Within DFT (r2SCAN), lithium aluminum fluoride (Li2Al5F) (No. 119) is found to have a calculated density of 2.34 g/cm^3, a formation energy with respect to competing phases of 84 meV per atom, a cohesive energy of the solid of 3.51 eV atom⁻¹ and an electronic DOS g(EF) of 0.20 per eV per atom.
zinc antimonide (ZnSb2) (No. 141) was studied in r2SCAN+rVV10, where its electric field gradient Vzz at the Sb site equals -36.03 10²¹ V/m², its Sb quadrupolar asymmetry parameter ηQ equals 0.53 and its highest zero-field quadrupole resonance frequency of antimony-121 equals 135.25 MHz.
lutetium selenide (LuSe3) (No. 63) was studied in r2SCAN+rVV10, where its formation enthalpy equals -1.28 eV atom⁻¹.
Within HSE06+D3, indium aluminum telluride (InAlTe2) (No. 160) is found to have a calculated lowest direct bandgap of 1.57 eV, a calculated density of 5.26 g/cm^3 and a formation energy with respect to competing phases of 67 meV per atom.
Cd2GeS4 (No. 121) was studied in DFT-PBEsol, where its cell volume per atom equals 24.5 Å^3/atom.
lithium yttrium fluoride (Li3YF6) (No. 146) was studied in a learned potential, where its energy above this phase of the lowest-lying other polymorph found by crystal structure prediction (both optimised with a machine-learned force field) equals -43 meV per atom.
BaNiN (P42/mmc) was studied in r2SCAN+rVV10, where its calculated density equals 6.35 g/cm^3, its cohesive energy of the solid equals 4.54 eV atom⁻¹ and its electronic DOS g(EF) equals 0.41 per eV per atom.
Within DFT (r2SCAN), sodium tantalum oxide (Na3TaO4) (No. 12) (gap: HSE06, wavelength: 589, thickness: 500) is found to have a calculated Kane energy at the minimum direct band gap of 1.48 eV.
scandium rhodium palladium hydride (ScRhPd2H2) (No. 5) was studied in DFT (r2SCAN), where its formation enthalpy equals -0.56 eV atom⁻¹.
Within a learned potential, quasi-harmonic to first order, on a structure that the potential relaxed and DFT didn't, Lu3MnPd8Sn4 (Pm-3m) is found to have a direction-averaged linear CTE at room temperature (MLIP) of 16.2 ppm/K, a linear thermal expansivity α averaged over 300–1000 K with a machine-learned force field of 16.4 ppm/K, a Grüneisen parameter γ at room temperature (MLIP) of 2.83, a (∂P/∂T)_V at room temperature from a machine-learned interatomic potential of 6.46 MPa/K, an a-axis CTE at room temperature (MLIP) of 16.2 ppm/K and a linear thermal expansivity parallel to b at room temperature (machine-learned force field) of 16.2 ppm/K.
intermetallic LaCuAl3 (No. 107) was studied in DFT (r2SCAN), where its electron-phonon resistivity at 300 K equals 14.3 micro-ohm cm.
lithium oxide (Li2O2) (No. 59) was studied in DFT (r2SCAN), where its εs equals 8.7.
Within DFT (r2SCAN), intermetallic Li3Pd2Pt (No. 189) is found to have a calculated density of 8.70 g/cm^3, a formation energy with respect to competing phases of 2 meV per atom, a cohesive energy of the solid of 3.59 eV atom⁻¹ and an electronic DOS g(EF) of 0.37 per eV per atom.
As measured, Ag2S (α, P21/c) has a band gap of 0.9 eV (bulk, approximate value). silver sulfide (Ag2S) (No. 19) was studied in hybrid DFT (HSE06), where its calculated lowest direct bandgap equals 0.08 eV.
Within DFT (r2SCAN), intermetallic Os2Au3Al3 (No. 123) is found to have a ρel-ph (T = 300 K, lowest-resistivity direction) of 9.12 micro-ohm cm, a resistivity anisotropy ρ_max/ρ_min of 3.71, a ρph(77 K) from Ziman's formula with r2SCAN of 2.29 micro-ohm cm, a r2SCAN relative temperature coefficient of the electron-phonon resistivity, d(ln ρ)/dT, at room temperature of 0.36 % per K, a Drude momentum relaxation time at room temperature calculated with r²SCAN of 13.1 fs and a r2SCAN plasma frequency of 5.57 eV.
AuCu3-type Sn3Y was studied in DFT-PBE, where its net magnetic moment μ equals 0.00 Bohr magnetons per atom.